Task: estimate the DFT-PBEsol result for Mn substituting for Cu in Ta2CuAl5 [P4/mmm] (1 in 4).
Answer: substitution energy -0.11 eV

Q: What does r2SCAN+D3(BJ)-ATM give for the point defect V_{N}^{0} (6-fold site) in ScZr6N8 [Fm-3m] (30-atom cell, chemical potentials of the pure elements)?
A: The E_f is 4.49 eV.

Q: What does r2SCAN+rVV10 give for the point defect Sn_{Ga} (site 1 of 3) in InGa3S4 [R3m] (1 out of 12) (remark: doubtful: it includes the strain energy of another functional's geometry)?
A: The substitution energy is 2.07 eV.

Task: estimate the DFT-r2SCAN result for Ag2ZnSnO4 [Pc] (remark: doubtful: the gap is so narrow that the bands may be inverted).
Answer: hole eff. mass (directional harmonic avg.) 3.129 m₀

Task: estimate the LAK result for nickel perrhenate [P-3m1] (remark: doubtful: it includes the strain energy of another functional's geometry).
Answer: enthalpy of formation -1.77 eV per atom

Q: What does MACE-MPA-0+D3(BJ) (machine-learned potential) give for Zr3TiSi4O16 [C2]?
A: The enthalpy of formation is -3.20 eV per atom.

Task: estimate the DFT-PBEsol result for the point defect V_{Y}^{0} (next to 2 P, 1 S and 3 Se) in Y8P3Se4S [R-3m] (32-atom cell, chemical potentials of the pure elements).
Answer: E_f 2.77 eV

Q: What does HSE12 give for In2Ga2ZnCuO8 [Pm]?
A: The largest atomic spin magnetic moment is 0.808 Bohr magnetons.

Task: estimate the DFT (LDA) result for SnTe2 [P-3m1].
Answer: electronic density of states near the Fermi level (within about 0.2 eV) 0.552 states/eV per atom and ⟨v_F⟩ 9.277 10⁵ m/s

Task: estimate the HISS result for ScNbSi [I4/mmm].
Answer: calculated bandgap energy 0.00 eV

Task: estimate the DFT-HSE06 result for a neutral Pb vacancy (site 2 of 4) in Pb4Sn4S7Se [Pm] (32-atom cell).
Answer: calculated gap between the highest occupied and lowest unoccupied levels 0.000 eV

Task: estimate the DFT-PBEsol result for the (010) surface of ZrTiN2 [C2/m] (4.7 Å film).
Answer: electronic density of states near the Fermi level (within about 0.2 eV) 0.619 states/eV per atom

Task: estimate the DFT-PBEsol result for Zr2N2O (101) [I4/mmm] (slab thickness = 7.5 Å).
Answer: EA 2.77 eV

Q: What does HSE12s give for a neutral Si vacancy (next to 4 Si) in a sheet of Si2Se (24-atom cell)?
A: The calculated maximum gap around the Fermi energy is 0.824 eV and the calculated gap between the highest occupied and lowest unoccupied levels is 0.824 eV.

Q: What does r2SCAN+D3(BJ)-ATM give for VMoN2 [P-6m2]?
A: The cell volume per atom is 9.3 A^3/atom.

Q: What does DFT-r2SCAN give for K2MgGeS4 (100) [I-42m] (slab thickness = 7.6 Å)?
A: The ionisation energy is 6.47 eV.